Computed values

| formula | symmetry | theory | result |
|---|---|---|---|
| β-sodium bisulfate | - | r2SCAN | occupation n_1s per H atom 0.4; DOS-weighted average of E − E_VBM over occupied H 1s states -7.82 eV; occupation n_3p per S atom 1.3; DOS-weighted average of E − E_VBM over occupied S 3p states -5.95 eV; occupation n_2p per O atom 4.9; DOS-weighted average of E − E_VBM over occupied O 2p states -2.72 eV |
| Al4Ba3 | Immm | r2SCAN | dNN(Al–Al) 2.65 angstrom; first-neighbor distance r(Ba–Al) 3.58 angstrom |
| C15H13CdN3O5S | P-1 | r2SCAN+rVV10 | first-neighbor distance r(H–O) 0.97 angstrom; first-neighbor distance r(H–C) 1.08 angstrom; first-neighbor distance r(N–C) 1.33 angstrom; first-neighbor distance r(O–S) 1.46 angstrom; first-neighbor distance r(N–Cd) 2.32 angstrom |
| AlPt6Sr2P | R-3m | r2SCAN | magnitude of the Al quadrupole coupling constant 16.2 MHz; frequency of the uppermost Al NQR line 4.87 MHz; Vzz(P) 1.45 ×10²¹ V/m²; P quadrupolar asymmetry parameter ηQ 0.00 |
| Rb2KTaSe4 | I-42m | r2SCAN+rVV10 shifted to the HSE06 gap | threshold energy for direct absorption of 1 per micrometer 2.89 eV; calculated onset energy in excess of the band gap Eg 0.02 eV; threshold energy for direct absorption of 10 per micrometer 3.24 eV; direct absorption coefficient at 589 nm 0.00 per μm; photovoltaic efficiency limit of a 0.5 μm film from direct optical transitions 5.8 % |
| Al3CuAs2Se2 | P-4m2 | r2SCAN shifted to the HSE06 gap | refractive index n (λ → ∞) 2.66; optical dielectric constant 7.06; real part of the complex refractive index at 589 nm 2.91; double refraction at long wavelengths 0.039; double refraction for 589 nm light 0.012; threshold energy for direct absorption of 1 per micrometer 2.24 eV |
| KMgCl3 | Pm-3m | r2SCAN | n-type DOS effective mass 0.39 m_e; CB effective density of states at room temperature 6e+18 cm^-3; CB1–CB2 separation 0.84 eV; effective mass (holes) 1.8 m_e; m*_DOS,h 7.2 m_e; effective density of states for holes at room temperature 4.8e+20 cm^-3 |
| NbULiO6 | P21/c | r2SCAN | Vzz(Li) -0.23 ×10²¹ V/m²; Li quadrupolar asymmetry parameter ηQ 0.11; magnitude of the Li quadrupole coupling constant 0.227 MHz; frequency of the uppermost Li NQR line 0.114 MHz; Vzz(U) 73.4 ×10²¹ V/m²; U quadrupolar asymmetry parameter ηQ 0.19 |
| LaS2H2Br | P21/m | r2SCAN | C11 40.1 GPa; C12 28.7 GPa; C13 13.8 GPa; C22 61.7 GPa; C23 28.8 GPa; C33 48.0 GPa |
| Ga8ZnY2 | P4/mmm | r2SCAN | first-neighbor distance r(Zn–Ga) 2.58 angstrom; dNN(Ga–Ga) 2.73 angstrom; first-neighbor distance r(Y–Ga) 2.98 angstrom |
| Ba8NSe3S3 | R-3m | r2SCAN+rVV10 | occupation n_3p per S atom 5.4; centroid of the occupied S 3p PDOS (EF = 0) -3.46 eV |
| Pt2Pd4Mg | C2/m | r2SCAN | B0 183 GPa |
| C12H25Cl3CuN4 | R3 | r2SCAN+rVV10 | C15 0.0 GPa |
| Zn2IrSc3 | Cmmm | r2SCAN | reflectance at 450 nm 44 %; reflectance at 550 nm 46 %; reflectance at 633 nm 52 %; reflectance at 650 nm 53 % |
| PtBaSb | P-6m2 | r2SCAN+rVV10 | imaginary part of the interband dielectric function at 0.5 eV 1.2; imaginary part of the interband dielectric function at 0.75 eV 2.0; imaginary part of the interband dielectric function at 1 eV 4.4; imaginary part of the interband dielectric function at 1.25 eV 24; imaginary part of the interband dielectric function at 1.5 eV 17; imaginary part of the interband dielectric function at 2 eV 7.5 |
| Al3FeMn2 | P4/mmm | r2SCAN | maximum ρλ over the transport axes 14.6 ×10⁻¹⁶ Ω m²; spin polarization P of the electric current -10 % |
| Cu3Pd4Fe | P4/mmm | r2SCAN | ⟨V_Bader⟩(Fe) 10.4 Å^3; ⟨V_Bader⟩(Pd) 15.9 Å^3; ⟨V_Bader⟩(Cu) 11.0 Å^3 |
| K3Na3VBr8 | R-3m | r2SCAN with spin–orbit coupling | MAE per unit volume 0.0035 MJ/m³; E_MCA 0.010 meV per magnetic atom; net spin magnetization 0.08 T |
| InAgLa2 | P4/mmm | r2SCAN | La magnetic moment 0.10 μB |
| Pd5Ba4As5 | Cmcm | r2SCAN | orbital-resolved DOS at EF for Ba 5d (eV⁻¹ per Ba atom) 0.24; orbital-resolved DOS at EF for Pd 4d (eV⁻¹ per Pd atom) 0.28; orbital-resolved DOS at EF for As 4s (eV⁻¹ per As atom) 0.014; orbital-resolved DOS at EF for As 4p (eV⁻¹ per As atom) 0.48 |
| Li6NBr3 | Fm-3m | r2SCAN | ⟨V_Bader⟩(Li) 4.0 Å^3; ⟨V_Bader⟩(N) 28.8 Å^3; ⟨V_Bader⟩(Br) 42.4 Å^3 |
| SnY4C2S | P-6m2 | r2SCAN | orbital-resolved DOS at EF for Y 4d (eV⁻¹ per Y atom) 0.21; orbital-resolved DOS at EF for Sn 5s (eV⁻¹ per Sn atom) 0.026; orbital-resolved DOS at EF for Sn 5p (eV⁻¹ per Sn atom) 0.35; orbital-resolved DOS at EF for C 2p (eV⁻¹ per C atom) 0.014; orbital-resolved DOS at EF for S 3p (eV⁻¹ per S atom) 0.010 |
| Ni2In-type dicobalt germanide | - | r2SCAN | average Bader charge of Co -0.02 e; average Bader charge of Ge 0.04 e |
| Al2RuSc5 | Pbam | r2SCAN | reflectance at 450 nm 50 %; reflectance at 550 nm 51 %; reflectance at 633 nm 55 %; reflectance at 650 nm 55 % |